compound; symmetry; case; method; remark; overall reaction energy per removed atom [eV]
LaF3 (bulk); P-3c1; etch reaction LaF3(s) + HBr(g) → LaF2Br(g) + HF(g); ωB97M-V//r²SCAN+rVV10; only r2SCAN+rVV10 has a lab check's verdict; 4.64
chlorinated m-HfO2(-111), Cl areal density 9.2 × 10¹⁴ cm⁻²; -; reaction Hf* + 4 Cl* + 4 Hhfac(g) → Hf vacancy + Hf(hfac)4(g) + 4 HCl(g) at a top Hf atom (originally bonded to 4 O and 3 Cl), lateral cell area of 1.31 nm²; RPBE//r²SCAN+rVV10; "r2SCAN+rVV10 missed its lab check on which materials etch; includes the strain of a crowded layer; may include a rearrangement of the surface"; -2.03
α-AlF3(01-12) at its fivefold site; -; reaction Al* + 3 F* + 3 CH4(g) → Al vacancy + Al(CH3)3(g) + 3 HF(g) at a top Al atom (originally bonded to 5 F), 1.92 nm² cell; r²SCAN+rVV10; this method missed its lab check on which materials etch; 11.67
bulk Mo crystal; Im-3m; etch reaction Mo(s) + Hhfac(g) → Mo(hfac)(g) + 0.5 H2(g); rev-vdW-DF2//r²SCAN+rVV10; only r2SCAN+rVV10 has a lab check's verdict; 4.42
(100) HfF4 surface; -; reaction Hf* + 4 F* + Sn(acac)2(g) → Hf vacancy + HfF3(acac)(g) + SnF(acac)(g) at a top Hf atom (originally bonded to 6 F), lateral cell area of 1.52 nm²; ωB97M-V//r²SCAN+rVV10; r2SCAN+rVV10 missed its lab check on which materials etch; 3.16
bulk ZrF4; C2/c; etch reaction ZrF4(s) + 3 H(Me2amd)(g) → ZrF(Me2amd)3(g) + 3 HF(g) (Me2amd = N,N'-dimethylacetamidinate); RPBE//r²SCAN+rVV10; only r2SCAN+rVV10 has a lab check's verdict; 2.98
TiO2 (bulk); I41/amd; etch reaction TiO2(s) + 4 CH3OH(g) → Ti(OCH3)4(g) + 2 H2O(g); r²SCAN+rVV10; -; 0.91
HfF4(100) plus one HfF4 unit; -; reaction Hf* + 4 F* + 4 Al(CH3)3(g) → Hf(CH3)4(g) + 4 AlF(CH3)2(g) at the added Hf atom (originally bonded to 6 F), lateral cell area of 1.52 nm²; rev-vdW-DF2//r²SCAN+rVV10; r2SCAN+rVV10 missed its lab check on which materials etch; 2.59
(01-12) InF3 surface; -; reaction In* + 3 F* + 2 H(Me2amd)(g) → In vacancy + InF(Me2amd)2(g) + 2 HF(g) (Me2amd = N,N'-dimethylacetamidinate) at a top In atom (originally bonded to 6 F), lateral cell area of 1.17 nm²; RPBE//r²SCAN+rVV10; r2SCAN+rVV10 missed its lab check on which materials etch; 3.00
(10-14) MgCl2 surface; -; reaction Mg* + 2 Cl* + H(Me2amd)(g) → Mg vacancy + MgCl(Me2amd)(g) + HCl(g) (Me2amd = N,N'-dimethylacetamidinate) at a top Mg atom (originally bonded to 5 Cl), lateral cell area of 1.56 nm²; r²SCAN+rVV10; this method missed its lab check on which materials etch; 3.48
bulk YF3; Pnma; etch reaction YF3(s) + Hacac(g) → YF2(acac)(g) + HF(g); HSE06-D3(BJ)//r²SCAN+rVV10; only r2SCAN+rVV10 has a lab check's verdict; 3.64
fluorinated m-ZrO2(-111) with 18.0 F/nm²; -; reaction Zr* + 4 F* + 3 CH3OH(g) → Zr vacancy + ZrF(OCH3)3(g) + 3 HF(g) at a top Zr atom (originally bonded to already come out onto the surface, 6.4 Å from its site, and has 6 F), rebuilt surface, 1.33 nm² simulation cell; ωB97M-V//r²SCAN+rVV10; "r2SCAN+rVV10 missed its lab check on which materials etch; the surface has many rebuilt forms, and lower ones may exist; the surface is metastable, as it has a lower form"; 3.82
fluorinated α-Al2O3(0001) with 15.3 F/nm²; -; reaction Al* + 3 F* + PEt3(g) → Al vacancy + AlF3(PEt3)(g) at a top Al atom (originally bonded to 3 O and 3 F), lateral cell area of 1.37 nm²; RPBE//r²SCAN+rVV10; not checked against measurements; 1.09
CoCl2 (bulk); R-3m; etch reaction CoCl2(s) + 2 THF(g) → CoCl2(THF)2(g); RPBE//r²SCAN+rVV10; only r2SCAN+rVV10 has a lab check's verdict; -0.09
clean bixbyite In2O3(111); -; reaction In* + 3 HCl(g) + TMEDA(g) → In vacancy holding 3 H + InCl3(TMEDA)(g) (TMEDA = tetramethylethylenediamine) at a top In atom (originally bonded to 5 O), lateral cell area of 1.78 nm²; rev-vdW-DF2//r²SCAN+rVV10; "not checked against measurements; the last uptake includes an O atom's return to its site"; -3.02
fluorinated m-ZrO2(-111) with 18.0 F/nm²; -; reaction Zr* + 4 F* + H2(g) → Zr vacancy + ZrHF3(g) + HF(g) at a top Zr atom (originally bonded to already come out onto the surface, 6.4 Å from its site, and has 6 F), rebuilt surface, 1.33 nm² simulation cell; HSE06-D3(BJ)//r²SCAN+rVV10; "r2SCAN+rVV10 missed its lab check on which materials etch; the surface has many rebuilt forms, and lower ones may exist; the surface is metastable, as it has a lower form"; 4.52
(001) SnF4 surface; -; reaction Sn* + 4 F* + 3 Hacac(g) → Sn vacancy + SnF(acac)3(g) + 3 HF(g) at a top Sn atom (originally bonded to 6 F), lateral cell area of 1.65 nm²; RPBE//r²SCAN+rVV10; r2SCAN+rVV10 missed its lab check on which materials etch; 2.32
GaF3(01-12) plus one GaF3 unit; -; reaction Ga* + 3 F* + SiCl4(g) → GaF2Cl(g) + SiFCl3(g) at the added Ga atom (originally bonded to 6 F), lateral cell area of 2.01 nm²; HSE06-D3(BJ)//r²SCAN+rVV10; r2SCAN+rVV10 missed its lab check on which materials etch; 1.58
ScF3 (bulk); Pm-3m; etch reaction ScF3(s) + TMEDA(g) → ScF3(TMEDA)(g) (TMEDA = tetramethylethylenediamine); RPBE//r²SCAN+rVV10; only r2SCAN+rVV10 has a lab check's verdict; 0.98
NiCl2(10-14); -; reaction Ni* + 2 Cl* + C2H6(g) → Ni vacancy + NiCl(C2H5)(g) + HCl(g) at a top Ni atom (originally bonded to 5 Cl), 1.44 nm² cell; HSE06-D3(BJ)//r²SCAN+rVV10; "r2SCAN+rVV10 missed its lab check on which materials etch; another spin state is close in energy"; 5.20
fluorinated (010)-oriented beta-phase Ga2O3, fluorine areal density 11.6×10¹⁴ cm⁻²; -; reaction Ga* + 3 F* + 3 Zn(C2H5)2(g) → Ga vacancy + Ga(C2H5)3(g) + 3 ZnF(C2H5)(g) at a top Ga atom (originally bonded to 3 F and 2 O), lateral cell area of 1.37 nm²; HSE06-D3(BJ)//r²SCAN+rVV10; "r2SCAN+rVV10 missed its lab check on which materials etch; the surface is metastable, as it has a lower form"; 3.59
δ-ZnCl2(100); -; reaction Zn* + 2 Cl* + TMEDA(g) → Zn vacancy + ZnCl2(TMEDA)(g) (TMEDA = tetramethylethylenediamine) at a top Zn atom (originally bonded to 4 Cl), 1.82 nm² cell; ωB97M-V//r²SCAN+rVV10; not checked against measurements; 0.58
bare (10-10) surface of wurtzite ZnO; -; reaction Zn* + 2 HCl(g) + N2H4(g) → Zn vacancy holding 2 H + ZnCl2(N2H4)(g) at a top Zn atom (originally bonded to 3 O), lateral cell area of 1.34 nm²; r²SCAN+rVV10; not checked against measurements; -2.20